compound; symmetry; theory; result
BiCu2VO6; P-1; r2SCAN+U; magnetic moment 0.00 μB/atom
PdNiSr2O5; Cmc2_1, #36; r2SCAN+U; calculated least direct gap 0.50 eV
Ga2Pt2PdAc; P-3m1, #164; DFT (r2SCAN); "unscreened plasma energy of free electrons 4.80 eV; least unscreened plasma energy over polarisations 2.87 eV; lowest plasmon 12.87 eV; plasmonic quality −ε1/ε2 at 633 nm 0.29; sunlight absorbed by an opaque piece 36 %; daylight through a 10 nm film 28 %"
Tl2ICl; R3m; r2SCAN shifted to the HSE06 gap + SOC; "refractive index at long wavelengths 2.32; electronic permittivity 5.39; refractive index at 589 nm 2.52; birefringence at long wavelengths 0.132; birefringence at 589 nm 0.184; onset of direct absorption at 1 per μm 2.70 eV"
sodium hexafluorostannate; P4_2/mnm, #136; DFT (r2SCAN); electron effective mass 0.71 m_e
YCa4S5; I4/mmm, #139; DFT (r2SCAN); formation energy -2.41 eV/atom
Re2CoRa4O12; R-3m, #166; r2SCAN+U shifted to the HSE06 gap; "onset of direct absorption at 1 per μm 3.09 eV; calculated onset above band gap 0.31 eV; onset of direct absorption at 10 per μm 3.37 eV; direct absorption at 589 nm 0.00 per μm; efficiency of an ideal solar cell 0.5 μm thick by direct absorption 3.7 %"
Ir3CoTi4; I4/mmm, #139; DFT (r2SCAN); sizes of spin moments (with spin-orbit coupling, Co) 1.74 μB